Relaxed structures from a DFT study of N on O's site near the interface of amorphous Al2O3 on amorphous InGa3Zn2O8

They can include metastable forms and reference structures, such as a clean host or a free molecule. Learned potentials proposed many of the starting structures, and made any amorphous part.

A periodic cell (Al104Ga60In20NO315Zn40, charge +5), relaxed in HSE06:
540
Lattice="11 11 0 -11 11 0 0 0 25.3497" pbc="T T T"
O 8.003 9.679 0.136
Ga -2.619 3.975 0.245
O -3.108 9.389 0.234
O 0.286 9.946 0.287
O 0.352 21.019 0.27
In 2.5 4.032 0.479
In 2.632 14.884 0.46
Ga -2.47 15.201 0.489
O -5.413 7.22 0.613
Zn 3.764 11.599 0.603
Zn -3.386 11.301 0.706
Zn 7.732 11.573 0.726
Zn -7.403 11.772 0.705
O 3.812 5.68 0.886
Ga 3.456 7.605 0.909
Ga -1.34 20.212 0.936
Ga -1.399 9.118 0.961
Ga 5.59 16.282 0.965
Ga 3.558 18.391 0.954
Ga -5.568 15.894 1.134
O 3.739 16.496 1.115
O -1.994 5.497 1.156
O 1.538 7.824 1.197
O -5.201 14.056 1.209
O 5.853 14.237 1.216
O 1.651 18.855 1.214
In 0.024 6.256 1.292
O -1.754 16.646 1.299
In 0.242 17.301 1.406
O -1.981 2.861 1.608
O 3.352 9.99 1.612
O 3.123 13.228 1.627
Zn -0.052 2.96 1.699
O -7.646 10.186 1.729
O -7.945 13.417 1.694
O -1.956 13.936 1.675
Zn 0.001 13.899 1.748
O 0.437 1.087 1.779
O 0.403 12.014 1.81
Zn -9.498 9.824 1.916
Zn 1.455 9.8 1.913
O -1.98 10.588 2.148
O 6.333 11.408 2.115
O 9.059 10.662 2.15
O -4.696 11.321 2.168
O 0.91 4.521 2.288
O -1.108 7.828 2.338
O 0.965 15.442 2.313
O -1.057 18.973 2.359
Ga 6.055 13.12 2.631
O 4.07 7.797 2.68
O -6.986 7.862 2.738
Ga -4.922 13.026 2.693
O -4.964 5.566 2.782
Zn -2.677 6.401 2.788
O 7.24 8.035 2.845
O -5.052 16.515 2.786
Zn -2.513 17.558 2.87
O -3.714 8.021 3.045
Ga -0.697 11.402 3.211
Ga 10.362 11.461 3.178
Zn -2.284 3.638 3.326
Ga -5.336 7.329 3.382
Ga 5.699 7.299 3.392
Ga 3.932 9.831 3.36
Ga -7.085 9.895 3.438
In 7.342 10.039 3.376
Ga 2.891 13.002 3.418
Zn -2.246 14.663 3.431
In -3.672 10.011 3.474
Ga -8.124 13.054 3.464
O 0.401 9.864 3.616
O 0.459 20.937 3.622
O 0.944 17.727 3.728
O 0.944 6.737 3.818
O -3.666 13.425 3.946
O 7.3 13.433 3.945
O -6.296 13.552 3.888
O 4.682 13.559 3.863
Zn 4.826 15.606 3.913
Ga -0.272 8.11 3.974
O 2.91 11.295 3.986
Ga -0.193 19.183 3.98
Ga 1.315 4.834 4.086
O -8.051 11.387 4.128
Zn -6.167 15.595 4.053
Ga 1.363 15.788 4.076
Zn 2.803 7.154 4.166
Zn 2.808 18.162 4.202
O -0.986 1.896 4.311
O -2.295 5.233 4.313
O 5.495 9.712 4.307
O -0.983 12.903 4.305
O -2.36 16.295 4.348
O -5.531 9.741 4.391
O 1.821 2.999 4.575
O 1.859 13.94 4.567
O 3.145 16.269 4.639
O 3.135 5.286 4.651
O 3.049 8.887 4.924
O -2.309 10.69 4.928
O 8.639 10.668 4.921
O -8.014 8.915 4.97
Zn 1.711 10.319 5.107
O -5.796 7.218 5.175
O 5.3 7.207 5.18
Zn -9.295 10.398 5.16
Ga 8.303 12.501 5.227
Ga -2.691 12.509 5.258
O -0.967 8.024 5.634
Ga -5.55 13.421 5.631
Ga 5.484 13.455 5.579
O 5.898 15.26 5.618
O -0.929 19.023 5.613
O -5.104 15.22 5.693
O 0.532 4.716 5.803
O 0.549 15.702 5.77
Zn -0.359 2.972 5.925
Ga 4.682 8.844 5.926
Zn -0.345 13.961 5.933
Ga -6.378 8.834 5.964
O -4.365 12.12 6.112
O 6.64 12.145 6.118
In -3.217 4.995 6.211
In -3.237 16.011 6.266
Zn 4.772 16.869 6.423
O -2.283 2.86 6.505
Zn 4.744 5.934 6.47
O -2.273 13.864 6.521
In 2.443 14.832 6.532
In 2.41 3.845 6.558
Zn -0.262 6.336 6.595
Zn -0.25 17.323 6.583
In -1.914 9.55 6.697
In 9.091 9.55 6.675
O 0.672 10.291 6.675
O 4.044 13.418 6.738
O 0.627 21.297 6.694
O -6.996 13.408 6.766
O 4.537 10.426 6.939
O -6.485 10.427 6.977
O 7.068 9.149 7.192
O -3.924 9.155 7.213
O 0.921 2.482 7.449
Ga -4.716 10.79 7.392
Ga 6.306 10.802 7.38
O 0.938 13.494 7.449
O -1.823 5.72 7.465
O 1.308 7.073 7.469
O -1.795 16.707 7.484
O 1.33 18.056 7.452
O 3.595 5.078 7.738
O -4.707 5.989 7.653
O -6.789 8.02 7.749
O 4.232 8.013 7.708
Zn 1.498 11.632 7.742
O 3.607 16.067 7.73
O -4.704 16.991 7.665
Ga 0.865 8.768 7.786
Zn -9.528 11.619 7.782
Ga 0.861 19.747 7.766
O -2.156 11.254 8.045
O 8.828 11.236 8.055
O -0.899 19.82 8.42
O -0.886 8.896 8.482
Ga -6.587 12.885 8.475
Ga 4.428 12.899 8.452
In -2.988 13.192 8.497
In 8.004 13.199 8.469
Ga -7.164 9.75 8.644
Ga 3.853 9.756 8.608
Zn 2.846 6.704 8.689
O -4.897 12.143 8.699
O 6.104 12.141 8.698
Zn 2.854 17.685 8.696
In -4.844 7.797 8.768
In 6.165 7.809 8.772
O -8.967 9.457 8.945
O 2.065 9.451 8.95
O -7.883 11.701 8.898
O 3.13 11.708 8.86
Ga -5.568 15.807 8.949
Ga 5.427 15.81 8.937
O -3.902 3.971 9.07
O -3.891 14.973 9.077
Ga 0.339 2.731 9.229
Zn -2.245 5.11 9.226
Ga 0.352 13.725 9.23
Zn -2.22 16.088 9.246
O -1.388 3.191 9.506
O -1.373 14.184 9.535
O -5.545 9.671 9.602
O 5.453 9.678 9.593
O 4.467 14.279 9.648
O 0.239 0.857 9.684
Ga -1.403 10.895 9.735
O 0.249 11.853 9.674
O -6.529 14.278 9.656
O 1.595 3.94 9.81
Ga 9.574 10.923 9.753
O 1.588 14.943 9.838
O -6.184 6.278 9.94
O 4.825 6.288 9.932
Ga -1.514 7.899 9.903
Ga -1.515 18.872 9.856
O -3.233 7.307 9.955
O -3.235 18.294 9.962
Zn 1.917 11.037 10.347
O -0.958 6.224 10.352
Zn -9.107 11 10.366
O -0.958 17.213 10.371
O -2.79 11.956 10.543
O 8.195 11.97 10.547
O 2.073 6.921 10.601
Zn -4.728 11.192 10.559
Zn 6.261 11.215 10.562
O 2.077 17.887 10.641
Ga 3.048 3.325 10.812
Ga 3.064 14.338 10.82
O -1.198 20.443 10.922
O -1.217 9.461 10.978
In 0.732 5.408 11.139
In 0.716 16.383 11.177
O -8.077 9.776 11.387
O 2.937 9.825 11.381
O -8.576 12.741 11.545
O 2.422 12.763 11.546
In -1.897 2.572 11.621
In -1.876 13.525 11.649
Zn -3.171 6.284 11.716
Ga 4.411 6.331 11.725
Zn -3.15 17.272 11.732
Ga 4.409 17.334 11.739
O -0.05 3.54 11.932
Ga 2.151 8.289 11.854
Ga 2.151 19.244 11.912
O 3.491 4.662 12.013
O -0.015 14.463 11.997
O 3.522 15.647 12.044
O -2.819 4.417 12.126
O -5.707 11.958 12.053
O 5.297 12.01 12.058
O -2.71 15.419 12.161
O 6.056 6.83 12.4
O -4.945 6.874 12.375
Zn 3.639 11.182 12.541
Zn -7.365 11.127 12.55
Ga -1.174 20.053 12.745
O -0.731 1.124 12.811
Ga 1.059 1.536 12.816
Ga -1.174 9.085 12.82
Ga 1.056 12.596 12.832
O 3.467 7.464 12.906
O -2.517 7.818 12.945
O -0.725 12.105 12.888
O -2.543 18.829 12.919
O 0.607 8.317 12.991
O 3.465 18.419 12.963
O 0.585 19.273 13.025
O 0.627 5.618 13.277
O 0.528 16.597 13.293
Ga -4.844 12.836 13.368
Ga 6.156 12.835 13.41
Ga -4.282 8.207 13.491
Ga 6.697 8.225 13.473
O -9.094 11.05 13.544
O -5.027 14.657 13.521
Al 0.02 4.032 13.637
O 1.945 11.122 13.556
O -3.005 13.084 13.644
O 7.997 13.086 13.617
O 6.549 10.011 13.748
O 5.957 14.646 13.688
Al -0.022 15.009 13.702
Zn -6.91 15.076 13.714
Al -3.195 4.045 13.807
O -4.442 9.99 13.781
Al -3.185 15.031 13.809
Zn 4.068 15.097 13.77
O 1.232 2.839 14.072
O 1.226 13.857 14.148
Al 0.694 7.037 14.255
O 9.663 10.022 14.299
Al 0.623 17.989 14.301
O -1.322 10.025 14.409
Ga 9.416 11.957 14.537
O -1.464 3.987 14.574
Ga -1.58 11.945 14.614
O -3.496 5.571 14.741
Al 3.715 7.486 14.689
O -1.483 14.962 14.694
Al -7.31 7.439 14.767
O -3.469 16.552 14.756
O 4.146 5.68 14.933
O -5.273 7.556 15.032
O 5.69 7.589 15.004
O 4.176 16.665 15.034
O -7.741 9.225 15.092
O 3.296 9.256 15.106
O -5.53 12.309 15.063
O 5.524 12.313 15.122
Al -9.106 10.415 15.16
Al 1.958 10.476 15.156
O 2.09 6.799 15.266
O -0.677 7.267 15.304
Al -4.537 10.814 15.296
Al 6.495 10.788 15.295
O 2.047 17.732 15.267
O -0.781 18.228 15.326
Al -5.154 16.749 15.428
O 3.255 3.382 15.458
O 3.292 14.388 15.53
Al -5.121 5.704 15.551
Al -2.242 6.471 15.701
Al -1.166 19.971 15.721
Al 1.431 2.477 15.833
Al 2.545 5.1 15.825
O -0.474 1.868 15.907
Al -1.068 8.973 15.853
O 8.097 11.314 15.905
Al 1.463 13.502 15.898
Al 2.573 16.101 15.923
Al -2.368 17.5 15.861
O -2.748 8.199 16.04
O -2.972 11.386 15.951
O -0.477 12.877 16.008
O 0.861 4.251 16.146
O 8.199 8.242 16.145
O 0.64 9.665 16.077
O -8.77 11.897 16.053
O 2.287 11.931 16.104
Al -6.259 13.625 16.096
O 0.524 20.631 16.102
Al 4.817 13.654 16.154
O -5.175 15.024 16.198
O 0.888 15.264 16.244
Al -1.123 3.555 16.366
O 5.865 15.065 16.444
O -5.286 9.77 16.494
O 5.729 9.783 16.483
Al -1.163 14.534 16.471
Al -4.468 8.123 16.62
Al -6.968 9.333 16.681
Al 4.061 9.383 16.694
Al 6.439 8.1 16.769
O -2.828 2.838 16.945
O -1.943 5.157 16.889
O -4.309 17.272 16.98
O -4.251 6.292 17.081
O -6.844 7.651 17.065
O -2.91 13.889 17.1
O -2.045 16.169 17.105
O 4.257 7.714 17.151
Al -3.769 15.451 17.161
Al -3.613 4.387 17.313
Al 8.079 12.182 17.445
Al -2.991 12.198 17.529
O 2.713 5.311 17.563
O -8.118 10.14 17.639
O -6.669 12.857 17.604
O 2.967 10.196 17.715
O 4.414 12.942 17.683
O 2.75 16.309 17.672
O 1.613 2.502 17.815
Al 1.172 9.631 17.806
Al 1.113 20.592 17.826
Al -8.307 11.959 17.897
Al 2.792 12.029 17.948
O 1.639 13.518 17.879
Al 2.962 6.966 18.068
O -0.624 3.464 18.22
Al 1.251 4.341 18.166
O -0.691 9.128 18.22
Al 1.279 15.351 18.225
Al 2.996 17.981 18.193
O 1.535 7.968 18.255
O -4.105 8.395 18.332
O 6.64 11.632 18.344
O -0.616 14.483 18.286
O 1.518 18.94 18.262
O 6.838 8.667 18.441
O -4.446 11.496 18.363
O -0.682 20.085 18.446
O -1.586 11.82 18.537
Al -0.009 1.823 18.58
O 0.242 5.758 18.551
O -10.07 11.209 18.632
O 9.372 11.777 18.604
Al 0.006 12.803 18.577
O 0.238 16.791 18.566
O 0.973 11.199 18.677
Al -3.648 6.735 18.83
Al -1.413 5.082 18.897
Al -0.162 7.452 18.939
O -5.895 15.367 18.92
N -4.709 15.453 18.91
Al -1.322 16.11 18.938
O -3.375 4.791 19.035
O -1.912 6.872 18.994
Al -0.082 18.462 19.04
Al -4.466 9.874 19.104
Al -5.878 12.414 19.114
Al 5.278 12.62 19.232
O -1.96 17.842 19.224
Al 6.452 10.192 19.396
Al -1.468 10.252 19.391
Al 9.532 10.244 19.495
Al 7.642 7.72 19.639
O 3.644 6.739 19.713
O -7.453 11.733 19.673
O 3.602 11.966 19.713
O -6.021 9.461 19.817
O 4.889 9.478 19.907
O 3.57 17.858 19.854
O 1.981 4.244 20
O -4.96 6.421 19.988
O -4.09 15.748 19.976
O -3.042 10.01 20.143
O 6.153 13.946 20.095
O 1.881 15.327 20.105
O 0.558 1.932 20.289
O 0.525 12.917 20.305
O 7.979 9.527 20.388
O -4.958 13.096 20.365
Al 4.675 7.892 20.535
O -9.012 9.67 20.541
Al -10.007 11.186 20.507
Al 0.981 11.17 20.543
Al 6.254 15.729 20.491
O -1.086 4.85 20.64
O 6.284 7.128 20.664
O 0.214 7.575 20.679
Al -5.919 7.794 20.682
O 2.151 9.754 20.658
Al -7.335 10.225 20.733
Al 3.749 10.541 20.747
O 6.099 11.507 20.703
O -1.168 15.806 20.689
Al 2.971 5.471 20.753
Al 3.047 16.493 20.828
O 0.246 18.478 20.771
O -0.578 10.409 20.871
O 10.365 10.541 20.964
Al 1.405 3.099 21.23
Al 1.344 14.084 21.26
O 4.47 15.538 21.326
Al 6.965 12.962 21.409
O 4.391 4.723 21.544
Al 0.123 5.914 21.501
Al -4.984 16.532 21.502
Al 1.701 8.212 21.606
Al 0.187 16.829 21.578
Al 1.772 19.149 21.594
O -4.579 8.379 21.695
O 1.893 6.342 21.834
O -7.321 8.422 21.841
Al -3.375 9.569 21.84
Al -4.126 12.858 21.815
O -2.47 2.703 21.865
O -3.75 4.984 22.014
O 3.735 8.204 21.981
O 1.941 17.277 21.974
Al -2.012 4.46 22.107
Al 7.885 9.933 22.203
O -2.496 13.526 22.174
Al -1.922 15.361 22.243
O -9.799 11.423 22.265
O 1.081 11.428 22.321
O -8.193 13.543 22.269
O 2.717 13.52 22.287
O 0.562 4.101 22.383
O -6.981 11.012 22.365
O 3.996 11.065 22.446
O 0.382 14.997 22.434
O -4.12 11.14 22.47
O -3.552 16.087 22.458
Al 4.258 14.342 22.612
Al -0.37 10.287 22.685
O 7.647 11.613 22.66
O 5.726 13.291 22.722
Al -0.203 21.334 22.744
O -1.156 6.099 22.768
O -1.906 9.184 22.789
Al -6.761 14.443 22.767
O -1.045 17.058 22.882
O -1.697 20.185 22.887
O 0.787 8.883 23.05
Al -8.363 11.918 23.032
O -5.174 13.694 22.973
O 5.402 6.396 23.103
O 6.359 9.576 23.095
Al 5.656 11.354 23.114
Al 2.545 11.887 23.075
O 0.926 19.886 23.078
O -5.992 6.42 23.239
Al -4.398 5.862 23.413
Al -6.694 7.966 23.434
Al -5.593 10.791 23.451
Al 8.823 12.861 23.463
Al -1.707 7.558 23.563
Al 4.289 7.716 23.59
Al -1.479 18.572 23.638
Al -2.041 12.967 23.806
O -1.599 3.749 23.938
O 10.182 11.731 23.918
Al -4.11 16.96 23.881
O -0.88 11.652 24.003
Al 0.161 4.081 24.067
O -3.359 7.149 24.052
O -5.517 9.171 24.102
O -1.585 14.757 24.171
Al 0.22 15.065 24.172
O -3.18 18.379 24.158
O 4.207 14.456 24.37
O 2.8 7.904 24.484
O -6.84 14.545 24.526
O -7.992 8.073 24.603
Al 6.792 8.761 24.662
O 2.22 11.573 24.728
O -8.787 11.662 24.679
O -4.301 4.668 24.805
Al 1.065 8.417 24.785
O -5.891 11.84 24.812
O 5.335 11.86 24.798
O 7.652 13.134 24.831
Al -5.215 13.472 24.801
Al 5.828 13.651 24.817
Al 1.218 19.489 24.831
O -3.424 12.854 24.871
O 0.988 5.304 24.995
O -0.683 7.752 25.003
O 0.677 2.746 25.114
O 5.236 8.106 25.108
Al -4.327 8.256 25.06
O 0.678 13.655 25.13
O 1.111 16.238 25.062
O -0.52 18.784 25.076
Al 0.537 0.892 25.267
Al 0.538 11.794 25.309
O -4.133 15.9 25.251
